## MnNi2Zn2 (space group P4/m), transition: Curie
r²SCAN linear response results
mean-field Curie temperature from linear-response theory: 702 K
Curie-Weiss temperature from linear response: 701 K
magnon band width W_mag (linear-response method): 164 meV

## stibiocolumbite (NbSbO₄)
r²SCAN+rVV10 results
calculated direct band gap: 2.99 eV
lab value: band gap = 3.1 eV (powder)

## AlCsSeS (space group No. 15)
HSE results
ΔEf: -1.4 eV/atom

## Eu₃PI₃ (space group No. 167)
r²SCAN+rVV10 results
calculated direct band gap: 0.33 eV

## PCl₄Br (space group No. 8)
HSE06+D3 results
net magnetic moment μ: 0.0 μB/atom

## In₂PtSr (space group No. 63)
r²SCAN results
ΔEf: -0.8 eV/atom

## Ti₃KCl₆ (space group No. 162)
HSE results
calculated direct band gap: 0.59 eV

## VCoF₈ (space group No. 4)
r²SCAN+rVV10 results
highest magnetic moment on any atom: 3.01 μB
Js: 0.00 T
min(E_non-FM) − EFM: -114 meV per magnetic atom

## Co₄Mn₂WGe (space group No. 141)
r²SCAN results
net magnetic moment μ: 1.5 μB/atom

## PNH₅Cl (space group No. 31)
r²SCAN+D4 results
ΔEf: -0.4 eV/atom

## RbB₃O₅ (space group No. 9)
r²SCAN results
net magnetic moment μ: 0.0 μB/atom

## Ni₅O₈ (space group No. 15)
r²SCAN+U results
theoretical density: 5.33 g cm⁻³
E_hull (compound itself excluded from the hull): 92 meV per atom
total DOS at the Fermi energy: 0.20 per eV per atom

## ReV₃Lu₄O₁₄ (space group No. 166)
r²SCAN+U results
cell volume per atom: 11 Å^3/atom

## Ru₄FeSi₃ (space group No. 141)
r²SCAN+rVV10 results
ΔEf: -0.6 eV/atom

## PCl₃ (space group No. 2)
r²SCAN+D4 results
E_latt: 42.5 kJ mol⁻¹

## FeOF (space group No. 198)
r²SCAN+U results
net magnetic moment μ: 0.0 μB/atom